Calculated properties

- Sn2Hg3Cs2S8 in P-1: r²SCAN calculated max. energy gap near EF 2.063 eV, calculated gap between the highest occupied and lowest unoccupied levels 2.063 eV
- Cs4Na2Li2Te3Se in Fmm2: DFT-LDA Cs2NaLiTe2–Cs2NaLiSe2 mixing energy (P-4m2 endmembers as reference) 7.804 meV atom⁻¹, hole effective mass (harmonic mean over directions) 0.794 mₑ
- Sn2IrRhBa in F222: r²SCAN V/N 24.2 Å3/atom
- Hf5C4N in C2/m, (100) face, 14.1-Å-thick slab: WC (remark: doubtful: it includes the strain energy of another functional's geometry) surface energy 4.22 J m⁻²
- LaBaNO in Pmc2_1, P substitutional on N (P_{N}), 25% P-doped: HSE calculated max. energy gap near EF 2.156 eV, calculated gap between the highest occupied and lowest unoccupied levels 2.156 eV
- InZn2AgSc4 in R-3m, Hg substitutional on Zn (Hg_{Zn}), 1 of 8 replaced: MS0 density of states N(E) averaged over approximately EF ± 0.4 eV 0.703 states/eV per atom
- Ir4TiSc3 in P4/mmm, (110) face, 6.6-Å-thick slab: BLYP (remark: doubtful) density of states N(E) averaged over approximately EF ± 0.2 eV 0.655 states/eV per atom
- ZnSrSbF in P4/nmm, neutral antisite Zn on the Sb sublattice (Zn_{Sb}), 32-atom simulation cell, with respect to the elemental phases: GGA-PBEsol (remark: doubtful) defect formation energy 1.70 eV
- YSeF in P63/mmc, (10-10) surface, 7.0 Å film: vdW-DF-cx ionization potential (IP) 6.47 eV
- MoGe2 in P6222: TPSS (remark: doubtful: it includes the strain energy of another functional's geometry) enthalpy of formation -0.20 eV per atom
- Cu2WO5 in C2/m, N substituting for O (4-fold site), 1 in 20: r²SCAN total spin moment ms of the cell 5 μ_B, largest local magnetic moment (spin contribution) 0.679 μ_B
- Ga8Te5Se3 in Pm: r2SCAN+D3(BJ) average distance from Se to its 3 nearest neighbors 2.495 Å
- ZnScMg2 in P4mm, Cd substitutional on Zn (Cd_{Zn}), 1 of 8 replaced: BEEF-vdW energy of substitution 0.27 eV
- Zn3AuCa in I4mm: GGA-PBEsol calculated band gap 0.00 eV
- Hf3ZrO8 in Pm: WC (remark: doubtful: it includes the strain energy of another functional's geometry) HfO2–ZrO2 mixing energy (Pnma endmembers as reference) -0.222 meV atom⁻¹
- PtCoGe, (010) film, about 9 Å thick (on the ordered crystal's own axes), with Ir for the outermost Co: GGA-PBEsol E_vac − EF 5.16 eV